According to HSE06 on r²SCAN geometries, an O atom (bonded to 1 In, 1 Ga and 1 Zn at 1.80 to 2.12 Å) in underdense amorphous InGaZnO4 of density 5.53 g/cm³ (quenched sample no. 5, free of defects) (remark: such values missed their lab check; a learned potential made the glass; the sign means little, as η is near 1) has a quadrupole coupling C_Q of ¹⁷O of -3.35 MHz.
At the HSE06 on r²SCAN geometries level, an O atom (bonded to 2 Ga and 1 Zn; to 3 Ga and 1 Zn without the defect; 3.53 Å from the defect) at interstitial H (charge -1; as a hydroxyl; nearest metals Zn at 2.4 Å, In at 2.7 Å, Ga at 2.7 Å, Zn at 2.7 Å and In at 2.8 Å) in non-crystalline In–Ga–Zn oxide with [In]:[Ga]:[Zn] = 1:3:2 (remark: such values missed their lab check; a learned potential made the glass; metals trap two of the electrons, and in HSE06 such forms are almost never as stable as charge +1; includes a lasting rearrangement of the glass) shows a quadrupole coupling C_Q of ¹⁷O of -3.92 MHz.
At the r²SCAN level, an O atom (bonded to 1 In, 1 Ga and 2 Zn; 2.68 Å from the defect) at an O vacancy holding two H (charge +2; as one H on metal and a hydroxyl; the missing O was bonded to 1 In, 1 Ga and 2 Zn; nearest metals Zn at 1.7 Å, Ga at 2.0 Å, Zn at 2.1 Å, In at 3.0 Å and Ga at 3.4 Å) in non-crystalline In–Ga–Zn oxide with [In]:[Ga]:[Zn] = 3:1:2 (remark: such values missed their lab check; a learned potential made the glass; includes a lasting rearrangement of the glass) shows a quadrupole coupling C_Q of ¹⁷O of 2.65 MHz and a field-gradient asymmetry η of 0.62.
At the r²SCAN level, an O atom (bonded to 3 Ga; 3.26 Å from the defect) at an O vacancy holding one H (charge -1; as H on metal; the missing O was bonded to 1 In and 3 Ga; nearest metals Ga at 1.5 Å, Ga at 2.1 Å, Ga at 2.1 Å, In at 2.3 Å and In at 3.5 Å) in amorphous In-Ga-O with In:Ga = 1:5 (remark: such values missed their lab check; a learned potential made the glass; metals trap two of the electrons, and in HSE06 such forms are almost never as stable as charge +1) shows a quadrupole coupling C_Q of ¹⁷O of 5.21 MHz and a field-gradient asymmetry η of 0.62.
According to HSE06 on r²SCAN geometries, an O atom (bonded to 2 In, 1 Ga and 1 Zn; 3.82 Å from the defect) at interstitial H (charge +1; as a hydroxyl; nearest metals Zn at 2.5 Å, In at 2.6 Å, In at 2.7 Å, In at 2.9 Å and In at 3.2 Å) in amorphous In-Ga-Zn oxide (In:Ga:Zn = 2:1:1) (remark: such values missed their lab check; a learned potential made the glass) has a quadrupole coupling C_Q of ¹⁷O of 3.45 MHz.
At the HSE06 on r²SCAN geometries level, an O atom (bonded to 2 In and 2 Zn; 1.69 Å from the defect) at interstitial H (charge -1; as a hydroxyl; nearest metals In at 2.3 Å, Zn at 2.4 Å, In at 2.5 Å, Zn at 2.5 Å and In at 2.7 Å) in amorphous In-Ga-Zn oxide (In:Ga:Zn = 4:1:1) (remark: such values missed their lab check; a learned potential made the glass; it may ionize in a larger cell; metals trap two of the electrons, and in HSE06 such forms are almost never as stable as charge +1) shows a quadrupole coupling C_Q of ¹⁷O of -2.15 MHz.
According to r²SCAN, an O atom (bonded to 3 In and 1 Zn; 3.90 Å from the defect) at interstitial H (charge -1; as a hydroxyl; nearest metals In at 2.4 Å, In at 2.7 Å, In at 2.7 Å, In at 2.7 Å and In at 2.8 Å) in amorphous In-Zn-O with In:Zn = 5:1 (remark: such values missed their lab check; a learned potential made the glass; it may ionize in a larger cell; metals trap two of the electrons, and in HSE06 such forms are almost never as stable as charge +1) has a quadrupole coupling C_Q of ¹⁷O of 2.66 MHz and a field-gradient asymmetry η of 0.58.
According to HSE06 on r²SCAN geometries, an O atom (bonded to 3 In; 2.86 Å from the defect) at an O vacancy (charge +2; the missing O was bonded to 3 In; nearest metals In at 2.3 Å, In at 2.4 Å, In at 2.7 Å, Ga at 3.0 Å and Zn at 3.1 Å) in non-crystalline In–Ga–Zn oxide with [In]:[Ga]:[Zn] = 4:2:3 (remark: such values missed their lab check; a learned potential made the glass; includes a lasting rearrangement of the glass) has a quadrupole coupling C_Q of ¹⁷O of 5.59 MHz.